Q: What does PET-OMat-S (machine-learned potential) give for Ba$_2$CoAuN (P4/mmm) (at 1.5 gigapascals)?
A: The volume is 23.6 Å³/atom.

Task: estimate the HLE16 result for In$_3$Ga$_4$P$_6$As (R3m).
Answer: hole mass (harmonic mean over directions) 0.260 m_e

Q: What does TASK give for LiAuCl$_2$ (I$\bar{4}$2d)?
A: The hole mass (harmonic mean over directions) is 3.564 m_e.

Q: What does r2SCAN+SOC give for HfTi$_3$Zn$_2$ (P4mm)?
A: The energy of formation is -0.18 eV/atom.

Q: What does DD-RSH-CAM give for cubic antiperovskite Li$_3$SH?
A: The calculated band gap is 5.94 eV.

Task: estimate the rVV10 result for As$_4$Se$_4$Br$_3$Cl (Cm) (constrained to the Sb$_4$Se$_4$Br$_3$Cl lattice).
Answer: lowest optical phonon at the zone centre (negative if imaginary) -42.17 cm⁻¹

Q: What does HISS give for LaAlSeS (Pm)?
A: The calculated smallest direct gap is 1.663 eV, the hole mass (harmonic mean over directions) is 0.331 m_e, the shear modulus (Hill average) is 41.47 GPa, the Young's modulus (Hill average) is 103.2 GPa, the Poisson's ratio (Hill average) is 0.244 and the longitudinal speed of sound in a polycrystal is 5.015 km/s.

Task: estimate the LDA result for HfW2TiO8 (Imm2) (on the lattice of HfZr2TiO8).
Answer: density of states within about 0.4 eV of the Fermi level 0.592 states/eV per atom and largest spin moment on one atom 0.000 μB

Task: estimate the MS1 result for Mg$_4$SiGeO$_8$ (F$\bar{4}$3m).
Answer: volume 9.8 Å³/atom

Q: What does HSE06+D3(BJ) give for ZnGa$_2$SnO$_6$ (P$\bar{3}$m1) (remark: doubtful)?
A: The hole mass (harmonic mean over directions) is 1.762 m_e.

Task: estimate the LDA result for In$_2$Ga$_2$AsP$_2$Sb (P2) ((100) biaxial strain, ε = +1%).
Answer: calculated band gap 0.00 eV

Task: estimate the r²SCAN result for In$_2$BiSbS$_6$ (Pmn2$_1$).
Answer: mean distance from Bi to its 3 nearest neighbours 2.646 Å

Q: What does r2SCAN+rVV10 give for TiMoReS6 (Cm) (at 4.5 GPa)?
A: The density of states within about 0.2 eV of the Fermi level is 0.176 states/eV per atom.

Task: estimate the r2SCAN0 result for Al$_4$PAs$_2$Sb (P$\bar{4}$m2) (constrained to the Ga$_4$PAs$_2$Sb lattice).
Answer: calculated band gap 2.46 eV

Task: estimate the HISS result for MoWIrCu (F222).
Answer: calculated band gap 0.00 eV

Task: estimate the r2SCAN+rVV10 result for Ni$_2$Te (Cmcm) ((010) biaxial strain, ε = +0.5%).
Answer: lowest optical phonon at the zone centre (negative if imaginary) 79.86 cm⁻¹